BSi2P (I-42d, no. 122) (at 8 GPa) was studied in r2SCAN meta-GGA (remark: without LO-TO splitting), where its maximum zone-center phonon frequency (no LO-TO splitting) equals 821 cm⁻¹.
AcAg2BS4 (I222) (-1.2% uniaxial strain along [100]) was studied in r2SCAN meta-GGA (remark: without LO-TO splitting), where its maximum zone-center phonon frequency (no LO-TO splitting) equals 620 cm⁻¹.